BaNH in I4mm was studied in GGA-PBEsol, where its calculated least direct gap equals 1.56 eV.